Computed values

Calculations on a (101) slab of ThCr2Si2-type BaRu₂As₂ (3.9 Å thin film) with r²SCAN yield a mean distance to the nearest neighbour of 2.589 Å, a distance between the film's outermost nuclei of 2.850 Å and a shortest distance between two atoms of 2.345 Å.
With GGA-PBEsol, we obtain for the (110) surface of CrTi2Te4 [C2/m] (3.6 Å film) a mean distance to the nearest neighbour of 2.658 Å, a distance between the film's outermost nuclei of 2.950 Å and a shortest distance between two atoms of 2.639 Å.
With r²SCAN, we obtain for the (100) surface of MgPd5Zn2 [I4/mmm] (10.2 Å film) a mean distance to the nearest neighbour of 2.600 Å, a distance between the film's outermost nuclei of 8.425 Å and a shortest distance between two atoms of 2.515 Å.
Calculations on the (110) surface of V2Ir3Al [P4/mmm] (3.9 Å film) with r²SCAN yield a mean distance to the nearest neighbour of 2.466 Å, a distance between the film's outermost nuclei of 2.336 Å and a shortest distance between two atoms of 2.417 Å.
With r²SCAN, we obtain for the (110) surface of LaPt2Ge [Pnma] (7.7 Å film) a mean distance to the nearest neighbour of 2.588 Å, a distance between the film's outermost nuclei of 6.027 Å and a shortest distance between two atoms of 2.460 Å.
With HSE06, we obtain for the (110) surface of NaBaHgBi [F-43m] (14.1 Å film) a mean distance to the nearest neighbour of 3.422 Å, a distance between the film's outermost nuclei of 12.16 Å and a shortest distance between two atoms of 3.253 Å.
Calculations on a (001) slab of BaIrIn₂ [Cmcm] (12.1 Å thin film) with r²SCAN yield a mean distance to the nearest neighbour of 2.818 Å, a distance between the film's outermost nuclei of 10.91 Å and a shortest distance between two atoms of 2.669 Å.
With r²SCAN, we obtain for a (110) slab of YZrZn₂ [P4/mmm] (9.6 Å thin film) a mean distance to the nearest neighbour of 2.865 Å, a distance between the film's outermost nuclei of 7.814 Å and a shortest distance between two atoms of 2.778 Å.
With r²SCAN, we obtain for a (110) slab of W₄Rh₅Zn [P4/mmm] (5.8 Å thin film) a mean distance to the nearest neighbour of 2.638 Å, a distance between the film's outermost nuclei of 4.219 Å and a shortest distance between two atoms of 2.569 Å.
With r²SCAN, we obtain for a (110) slab of La₂InGa [Fm3̄m] (10.8 Å thin film) a mean distance to the nearest neighbour of 3.294 Å, a distance between the film's outermost nuclei of 8.553 Å and a shortest distance between two atoms of 3.259 Å.
Calculations on a (112̄0) slab of RbCdInCl₆ [P312] (13.3 Å thin film) with r²SCAN yield a mean distance to the nearest neighbour of 2.579 Å, a distance between the film's outermost nuclei of 12.70 Å and a shortest distance between two atoms of 2.358 Å.
With HSE06, we obtain for the (010) surface of Pb4SnSe2Te3 [Imm2] (9.5 Å film) a mean distance to the nearest neighbour of 3.007 Å, a distance between the film's outermost nuclei of 6.429 Å and a shortest distance between two atoms of 2.849 Å.
Calculations on a (100) slab of Hf₂Rh₂In [P4/mbm] (11.3 Å thin film) with r²SCAN yield a mean distance to the nearest neighbour of 2.713 Å, a distance between the film's outermost nuclei of 9.629 Å and a shortest distance between two atoms of 2.603 Å.
With r²SCAN, we obtain for a (110) slab of TiFeCoGa [F4̄3m] (8.1 Å thin film) (remark: doubtful) a mean distance to the nearest neighbour of 2.432 Å, a distance between the film's outermost nuclei of 6.361 Å and a shortest distance between two atoms of 2.394 Å.
With r²SCAN, we obtain for the (010) surface of Ba3LaO4 [Pmn21] (7.6 Å film) a mean distance to the nearest neighbour of 2.413 Å, a distance between the film's outermost nuclei of 5.329 Å and a shortest distance between two atoms of 2.257 Å.
Calculations on the (100) surface of Zr3SnN [Cmcm] (6.9 Å film) with r²SCAN yield a mean distance to the nearest neighbour of 2.344 Å, a distance between the film's outermost nuclei of 5.771 Å and a shortest distance between two atoms of 2.133 Å.
With r2SCAN+D3(BJ), we obtain for an isolated sheet of ZrSnSe₄ [C2/m] (2 monolayers) a mean distance to the nearest neighbour of 2.688 Å, a height between the outermost atoms of 9.406 Å and a mean spacing of the layers of 6.248 Å.
With r²SCAN, we obtain for a (001) slab of VMo₁₁ [Immm] (6.6 Å thin film) a mean distance to the nearest neighbour of 2.638 Å, a distance between the film's outermost nuclei of 4.290 Å and a shortest distance between two atoms of 2.631 Å.
With r²SCAN, we obtain for the (010) surface of Ag5Cu [Cm] (8.5 Å film) a mean distance to the nearest neighbour of 2.678 Å, a distance between the film's outermost nuclei of 7.183 Å and a shortest distance between two atoms of 2.469 Å.
With r²SCAN, we obtain for a (112̄0) slab of Ba₂SrAg [R3m] (9.0 Å thin film) a mean distance to the nearest neighbour of 3.514 Å, a distance between the film's outermost nuclei of 7.324 Å and a shortest distance between two atoms of 3.131 Å.
With r²SCAN, we obtain for a (110) slab of MoPt₂Ag [P4/mmm] (3.9 Å thin film) a mean distance to the nearest neighbour of 2.642 Å, a distance between the film's outermost nuclei of 2.013 Å and a shortest distance between two atoms of 2.578 Å.
Calculations on the (11-20) surface of LaHfGe3 [P63/mmc] (12.8 Å film) with r²SCAN yield a mean distance to the nearest neighbour of 2.678 Å, a distance between the film's outermost nuclei of 12.31 Å and a shortest distance between two atoms of 2.489 Å.
With r²SCAN, we obtain for the (010) surface of Y5S6 [C2/m] (17.3 Å film) a mean distance to the nearest neighbour of 2.714 Å, a distance between the film's outermost nuclei of 15.84 Å and a shortest distance between two atoms of 2.637 Å.
Calculations on a (110) slab of ZrFeRhGa [F4̄3m] (8.6 Å thin film) with r²SCAN yield a mean distance to the nearest neighbour of 2.609 Å, a distance between the film's outermost nuclei of 6.728 Å and a shortest distance between two atoms of 2.582 Å.
With HSE06, we obtain for a (100) slab of Cd₂Zn₃S₃Se₂ [Imm2] (7.9 Å thin film) a mean distance to the nearest neighbour of 2.382 Å, a distance between the film's outermost nuclei of 6.493 Å and a shortest distance between two atoms of 2.292 Å.
Calculations on the (101) surface of Y5CuGa4 [P4/mmm] (10.2 Å film) with r²SCAN yield a mean distance to the nearest neighbour of 2.941 Å, a distance between the film's outermost nuclei of 9.697 Å and a shortest distance between two atoms of 2.768 Å.
Calculations on the (110) surface of ScAuCuGa [F-43m] (8.9 Å film) with r²SCAN yield a mean distance to the nearest neighbour of 2.612 Å, a distance between the film's outermost nuclei of 7.788 Å and a shortest distance between two atoms of 2.506 Å.
With r²SCAN, we obtain for a (110) slab of Sc₄HfRu [P4/mmm] (6.8 Å thin film) a mean distance to the nearest neighbour of 2.854 Å, a distance between the film's outermost nuclei of 4.590 Å and a shortest distance between two atoms of 2.621 Å.
Calculations on a (100) slab of GdRuSi [P4/nmm] (10.4 Å thin film) with GGA-PBEsol yield a mean distance to the nearest neighbour of 2.550 Å, a distance between the film's outermost nuclei of 8.536 Å and a shortest distance between two atoms of 2.383 Å.
Calculations on the (010) surface of Ca2MgPAs [Cmc21] (7.9 Å film) with HSE06 yield a mean distance to the nearest neighbour of 2.643 Å, a distance between the film's outermost nuclei of 5.918 Å and a shortest distance between two atoms of 2.432 Å.
With GGA-PBEsol, we obtain for a thin (110)-oriented layer of Fe₄PtNi (roughly 8 angstroms thick, using the ordered phase's crystallographic axes, outermost iron atoms replaced by cobalt) a mean distance to the nearest neighbour of 2.428 Å, a height between the outermost atoms of 6.322 Å and a distance from a replaced site to the nearest atom of the rest of the film of 2.379 Å.
Calculations on the (100) surface of SrAl2TiO6 [C2/c] (7.8 Å film) with GGA-PBEsol yield a mean distance to the nearest neighbour of 1.847 Å, a distance between the film's outermost nuclei of 6.202 Å and a shortest distance between two atoms of 1.743 Å.